HSE06 predicts that orthorhombic Ir4FeRu (space group Pmmm, no. 47) has a density of states within about 0.2 eV of the Fermi level of 0.664 states/eV per atom, a spin polarisation near the Fermi level of -9.55 % and a largest spin moment on one atom of 3.428 μB.
PBEsol predicts that the (11-20) surface plane of rhombohedral AuBa3 (space group R-3m, no. 166) (6.9 Å film) has a density of states within about 0.2 eV of the Fermi level of 1.365 states/eV per atom.
HSE06 gives the (10-10) surface plane of rhombohedral GaAg2AuLa4 (space group R-3m, no. 166) (4.6 Å film) (remark: doubtful) a density of states within about 0.2 eV of the Fermi level of 0.868 states/eV per atom.
r2SCAN gives the (101) surface plane of tetragonal Al3Fe4 (space group I4/mmm, no. 139) (8.7 Å film) a density of states within about 0.2 eV of the Fermi level of 0.535 states/eV per atom, a spin polarisation near the Fermi level of -35.03 % and a largest spin moment on one atom of 3.011 μB.
r2SCAN predicts that the (311) surface plane of fcc Ir (13.9 Å film) has a density of states within about 0.2 eV of the Fermi level of 1.075 states/eV per atom.
WC gives the (010) surface plane of orthorhombic CuY2Te (space group Cmcm, no. 63) (11.2 Å film) a density of states within about 0.2 eV of the Fermi level of 0.740 states/eV per atom.
optB88-vdW predicts that the (100) surface plane of orthorhombic CuAsSe (space group Pnma, no. 62) (5.8 Å film) has a density of states within about 0.2 eV of the Fermi level of 0.090 states/eV per atom.
WC gives the (001) surface plane of orthorhombic Pt2W (space group Cmcm, no. 63) (9.0 Å film) a density of states within about 0.2 eV of the Fermi level of 0.744 states/eV per atom.